Computed values

DFT (r2SCAN) predicts that Y3Pd2 (space group P4/mbm) (treated as non-magnetic) has an E_f of -0.72 eV/atom. r2SCAN+rVV10 gives LiTiW6Si14N28 (space group R3) a net magnetic moment μ of 0.00 μ_B/atom. DFT (r2SCAN) predicts that PtSi (space group P212121) has a net magnetic moment μ of 0.00 μ_B/atom. DFT (r2SCAN) gives Sc6HfNb5O24 (space group P-1) a bulk modulus B_0 of 174 GPa.